At the r2SCAN level, CuTi4N2S (P-6m2) shows a ratio of absorption cross-section to particle volume for a small sphere suspended in water at wavelengths of 400 to 700 nm of 17 μm²/μm³ and a ratio of absorption cross-section to particle volume for a small sphere suspended in water at wavelengths of 700 to 1350 nm of 5.3 μm²/μm³. At the r2SCAN+U level, rhombohedral SrNiCr2O8 (R-3) shows a band gap pressure coefficient of -20.3 meV/GPa, a calculated hydrostatic deformation potential of the gap (dE_g/dlnV) of 1.24 eV, a calculated slope of the minimum direct gap vs. ln(V/V_0) of 1.03 eV, a d(log moment)/d(log volume) of -0.01 and a B of 61.1 GPa. At the r2SCAN level, orthorhombic CaIrIn2 (Pnma) shows a PDOS(E_F) of calcium 3d orbitals per eV per atom of Ca of 0.18, a PDOS(E_F) of iridium 5d orbitals per eV per atom of Ir of 0.29, a PDOS(E_F) of indium 5s orbitals per eV per atom of In of 0.025 and a PDOS(E_F) of indium 5p orbitals per eV per atom of In of 0.27. At the r2SCAN level, monoclinic ZnMo2O7 (P21) shows a C11 of 30.0 GPa, a C12 of -5.3 GPa, a C13 of 0.4 GPa, a C22 of 10.9 GPa, a C23 of 3.5 GPa and a C33 of 39.1 GPa.